* Pd9AuSn2 [#123], neutral V_{Sn}, 24-atom cell, from the pure elements: HSE (remark: doubtful: it includes the strain energy of another functional's geometry) energy of formation 4.00 eV
* SrRhGe2Si [#107]: r²SCAN DOS within ~0.4 eV of E_F 0.351 states/eV per atom
* (10-10)-oriented Sc3NiGa3Ge2 surface [#189], 17.2 Å film: HSEsol (remark: doubtful: it includes the strain energy of another functional's geometry) surface energy σ 1.14 J/m²
* LaTiAlGe2 [#119], Mo_{Ti}, 1 in 5: r²SCAN DOS within ~0.4 eV of E_F 0.688 states/eV per atom